Computed values

* rhombohedral LaAlO3 (space group R-3c), interstitial Au: r2SCAN (remark: the guest may have taken a host atom's site) nearest-neighbour Au–Al distance, charge state -1 2.31 Å
* zincblende AlP (space group #216), interstitial Au atom: r2SCAN (remark: this charge state isn't settled) nearest-neighbour Au–Al distance, charge state 0 2.43 Å